Simulation summary

When Li2CN2 (I4/mmm) is measured, the density is 1.51 g/cm³ (tetragonal). When lithium cyanamide (Li2CN2) [I4/mmm] is calculated with r²SCAN+rVV10, the ρ is 1.56 g/cm³ and the atomization energy per atom is 4.89 eV atom⁻¹.
We ran band alignment (HSE06, as a correction to r²SCAN+rVV10) on the (010) surface of CuCdGaS3 [Cm] (atoms: as cut, against: water) and found that its CBM energy above the H⁺/H₂ level at pH 7 (HSE06) is 0.47 eV, its OER driving force of photogenerated holes at pH 7 from HSE06 is -0.24 eV and its lower of the HSE06 driving forces for hydrogen and oxygen evolution at pH 7 is -0.24 eV.
When Bi2Sr5O2 [P4/mmm] is calculated with DFT (r2SCAN), the formation enthalpy is -1.9 eV atom⁻¹.
We ran r²SCAN+rVV10 on Sb5Se5S2 [C2/m] and found that its ρ is 5.47 g/cm³, its energy above the convex hull of competing phases is 87 meV atom⁻¹, its atomization energy per atom is 3.01 eV atom⁻¹ and its D(EF) is 0.19 per eV per atom.
We ran hybrid DFT (HSE06) on SnZnMgO4 [Imma] and found that its calculated direct gap Eg^dir is 3.94 eV.
We ran the RPA on formation and cohesion (on r²SCAN's orbitals) on Rh5Ti4Ca [P4/mmm] (remark: from hcp Ti) and found that its E_f (RPA) is -0.67 eV atom⁻¹.
When Ta3B2 [P4/mbm] is calculated with r²SCAN, for its lowest face, the γs is 3.26 J/m^2 and the Φ is 4.45 eV.
We ran DFT (r2SCAN) on BaNi2Zn [Pmma] and found that its G is 29 GPa and its modulus of elasticity in tension is 72 GPa.
When Ta3AgO8 [Ibam] is calculated with DD-r²SCANH with spin-orbit coupling, the calculated band gap is 4.1 eV.
We ran hybrid DFT (HSE06) on VNi36Zn3O40 [P-1] and found that its calculated band gap is 1.9 eV.
We ran DFT (r2SCAN) on Al4Co [Cmmm] and found that its G is 75 GPa and its modulus of elasticity in tension is 185 GPa.
We ran DFT (r2SCAN) on the (0 0 1) surface of Zr3Mg4 [I4/mmm] (remark: on the first side of (001), nearest to Mg) and found that its ΔE‡_diss from H2(g) (r²SCAN) is 0.696 eV and its DFT-r2SCAN transition-state energy for bond cleavage in H2 is 0.70 eV.